Calculated properties

Formula	Symmetry	Case	experiment	Functional	Remark	Result
vanadium monoselenide	P6_3/mmc	-2.4% biaxial strain in (0001), no Poisson relaxation	-	DFT-PBEsol	not the ground state	magnetic moment 0.9 Bohr magnetons per atom
chalcopyrite BeSiAs2	-	-	-	DFT (LDA)	-	volume 18 Å^3/atom
YAg2Zn2	I4/mmm	(110)-plane biaxial strain: +1.2%	-	DFT (r2SCAN)	-	lattice strain perpendicular to the (110) planes -0.920 %
Sr2FeO2F2	I4/mmm	-	-	r²SCAN+rVV10	-	volume 15 Å^3/atom
magnesium orthosilicate	P-3m1	(0001)-plane biaxial strain: +1%	unstrained Mg2SiO4 (forsterite, Pnma): static permittivity 6.22 (298 K)	DFT (r2SCAN)	-	static k value 8
NbCuAl	P4/nmm	-	-	DFT-PBEsol	-	volume 15 Å^3/atom
TiCr3	Immm	-	-	DFT (r2SCAN)	-	average DOS within approximately ±0.2 eV of the Fermi level 0.816 states/eV per atom; average Fermi velocity 3.440 10⁵ m/s
Y5LiS8	I-4	-	-	DFT-PBEsol	-	calculated energy band gap 1.9 eV
La2Al3Ge	P-6m2	-	-	SevenNet-0 (machine-learned potential)	-	volume 25 Å^3/atom
Sr4SnSi2GeO12	P1	-	-	evGW0@r²SCAN	-	calculated energy band gap 5.7 eV
SnSiGe2	Pmc2_1	-	-	DFT-PBEsol	-	formation energy per atom 0.1 eV atom⁻¹
MgHg2ZnO4	Cm	-	-	SCAN	doubtful: it includes the strain energy of another functional's geometry	formation energy per atom -1.2 eV atom⁻¹
beta-cristobalite silicon dioxide	I-42d	-	a = 5.07, c = 7.17 Å (β-cristobalite); SiO2 (amorphous, fused quartz): density 2200 kg/m³ (298 K)	hybrid DFT (HSE06)	-	cell parameter a 5.017 Å; lattice constant c 7.326 Å; mass density 2.164 g/cm3; average nearest-neighbor distance 1.610 Å; shortest O–neighbor distance in the first coordination shell 1.610 Å; longest O–X distance (X = first-shell neighbor) 1.610 Å
RbIrSe2	R3m	on the lattice of KIrSe2	-	revPBE0	-	calculated energy band gap 2.7 eV
chalcostibite copper antimony disulfide	-	-	optical gap 1.5 eV (surface oxidised to antimony oxide, optical measurements)	hybrid DFT (HSE06)	-	calculated energy band gap 1.6 eV
C3GeSi10	R3m	-	-	mTASK	-	average DOS within approximately ±0.4 eV of the Fermi level 0.078 states/eV per atom
SrLi2SiTe4	I-42m	(001)-plane biaxial strain: +2.4%	-	MACE-MPA-0 (machine-learned potential)	-	strain energy E_s 4.536 meV atom⁻¹; mean in-plane stress (negative in compression) 0.989 GPa
Al2B3P4Sb	R3m	-	-	r²SCANh	-	volume 16 Å^3/atom
Ba2Sr2ZnAu	P-4m2	-	-	DFT (r2SCAN)	-	volume 41 Å^3/atom
SrSnSe2	R-3m	-	-	DFT (r2SCAN)	-	B_0 48 GPa
Cs2CoS2F	P-3m1	under uniaxial strain of +1.5% in the [0001] direction	-	PET-OMAD-S (machine-learned potential)	-	strain energy E_s 1.363 meV atom⁻¹; uniaxial tensile stress (negative in compression) 1.399 GPa
Sn2PbSiO8	Cmm2	-	-	DFT-PBEsol	-	aggregate shear-wave velocity V_S 3.494 km/s; Debye temperature derived from elastic moduli 516.0 K
GaAsSiO	P4/nmm	-	-	DFT (r2SCAN)	-	volume 17 Å^3/atom
In2NP	P3m1	-	-	SevenNet-0+D3(BJ) (machine-learned potential)	-	volume 20 Å^3/atom
Ga5Al3Sb2As6	Amm2	-	-	PET-OMAD-S (machine-learned potential)	-	B_0 60 GPa
Sn2SeTe	Pmmn	-	-	DFT-PBEsol	-	formation energy per atom -0.4 eV atom⁻¹
Hg5S2Se3	Imm2	-	-	Stillinger-Weber (force field)	-	B_0 58 GPa
Ga3AlN2P2	P3m1	-	-	DFT-PBEsol	doubtful	intrinsic resistivity at 300 K 55 μΩ cm
Fr5CuO2Te	P4/mmm	-	-	LDA+U	-	volume 36 Å^3/atom
ScAu5	P-62m	-	-	revTPSS	doubtful: the average over energy may be far from the value at the Fermi level itself, and can even change the other way	average DOS within approximately ±0.2 eV of the Fermi level 0.491 states/eV per atom
Ti2Ni2GeSi	R3m	constrained to the Ti2Pt2GeSi lattice	-	hybrid DFT (HSE06)	-	calculated energy band gap 0.7 eV
LiBa2NS	P4/mmm	-	-	DFT (LDA)	-	formation energy per atom -1.4 eV atom⁻¹